When ψ-Au3In2 (biaxial ε_∥ = +1%, (0001) plane) is calculated with DFT (r2SCAN), the calculated electronic band gap is 0.00 eV.
We ran DFT (PBE) on Al2 Ba1 O6 Sn1 in R32 (at 6 GPa) and found that its calculated electronic band gap is 0.30 eV.
We ran GW (G₀W₀@PBE) on ZnSe in F-43m (on the lattice of ZnS) and found that its calculated electronic band gap is 3.17 eV. In experiments on unstrained ZnSe (wurtzite, P63mc), the band gap is 2.83 eV (300 K, direct).
We ran DFT (LDA) on delta2-molybdenum mononitride (-1.5% strain applied along the [0001] axis) and found that its calculated electronic band gap is 0.00 eV. As measured, unstrained MoN (phase not stated) has a band gap of 0 eV (a metal, no gap).